FeTlO3 in P63/mmc, #194; HSE06 hybrid DFT; computed direct gap E<sub>g</sub>^dir 2.56 eV
MgZnS2 in I-42d; HSE06 hybrid DFT; computed direct gap E<sub>g</sub>^dir 3.98 eV